Calculated properties

Q: What does r²SCAN give for Al₃GeTe₂ (P3m1, no. 156)?
A: The shear modulus is 12 GPa and the Young's modulus is 31 GPa.

Q: What does r2SCAN+U give for Al₃MoO₆ (R3̄, no. 148)?
A: The shear modulus is 137 GPa and the Young's modulus is 345 GPa.

Q: What does r²SCAN give for ScHf₆Pt₇Ge₇ (R3, no. 146)?
A: The shear modulus is 56 GPa and the Young's modulus is 151 GPa.

Q: What does r²SCAN give for Ti₇In₂SnB₆N₂ (P3m1, no. 156)?
A: The shear modulus is 131 GPa and the Young's modulus is 313 GPa.

Q: What does r2SCAN+rVV10 give for Hf₂Si₃Se (Cmcm, no. 63)?
A: The shear modulus is 93 GPa and the Young's modulus is 226 GPa.

Task: estimate the r²SCAN result for Fe₇Rh₂Al (P4/mmm, no. 123).
Answer: shear modulus 92 GPa and Young's modulus 239 GPa

Task: estimate the r²SCAN result for CoAl₃ (P6₃/mmc, no. 194).
Answer: shear modulus 80 GPa and Young's modulus 202 GPa

Q: What does r2SCAN+rVV10 give for Tl2ThTe3 (C2/m)?
A: The shear modulus is 15 GPa and the Young's modulus is 40 GPa.

Q: What does GGA-PBEsol give for La3GaHf5Se3S10 (C2/m)?
A: The shear modulus is 22 GPa and the Young's modulus is 58 GPa.

Task: estimate the r2SCAN+U+rVV10 result for CuVO4 (Imma).
Answer: shear modulus 49 GPa and Young's modulus 127 GPa

Task: estimate the r²SCAN result for BaPtSi (P213).
Answer: shear modulus 31 GPa and Young's modulus 83 GPa

Task: estimate the r2SCAN+rVV10 result for Al₃AsSe₆ (P31m, no. 157).
Answer: shear modulus 18 GPa and Young's modulus 44 GPa

Task: estimate the r²SCAN result for RhBi (P4/nmm, no. 129).
Answer: shear modulus 11 GPa and Young's modulus 28 GPa

Q: What does r²SCAN give for Pd₁₁Ag₂₄As (Cm, no. 8)?
A: The shear modulus is 34 GPa and the Young's modulus is 93 GPa.

Q: What does r2SCAN+rVV10 give for K4Mg2SiAs4 (I-42m)?
A: The shear modulus is 15 GPa and the Young's modulus is 38 GPa.

Q: What does r²SCAN give for TiSiAs (P4/nmm, no. 129)?
A: The shear modulus is 101 GPa and the Young's modulus is 243 GPa.

Q: What does r²SCAN give for RuSbAs (Pmn2₁, no. 31)?
A: The shear modulus is 100 GPa and the Young's modulus is 243 GPa.

Q: What does r2SCAN+rVV10 give for CrSiTeO₈ (P2₁/c, no. 14)?
A: The shear modulus is 25 GPa and the Young's modulus is 59 GPa.

Task: estimate the r²SCAN result for Y₃TaO₇ (Cmcm, no. 63).
Answer: shear modulus 97 GPa and Young's modulus 245 GPa

Task: estimate the r²SCAN result for CuSi17As3 (Pm).
Answer: shear modulus 45 GPa and Young's modulus 112 GPa

Q: What does r²SCAN give for CsCaAu₂As₂ (P3̄m1, no. 164)?
A: The shear modulus is 22 GPa and the Young's modulus is 58 GPa.

Task: estimate the r²SCAN result for Cs₂NaYH₃F₃ (R3m, no. 160).
Answer: shear modulus 16 GPa and Young's modulus 40 GPa

Task: estimate the r2SCAN+rVV10 result for RbNd₂PTe₂ (P3̄m1, no. 164).
Answer: shear modulus 27 GPa and Young's modulus 66 GPa

Q: What does r²SCAN give for Hf₅In₃ (P6₃/mcm, no. 193)?
A: The shear modulus is 52 GPa and the Young's modulus is 134 GPa.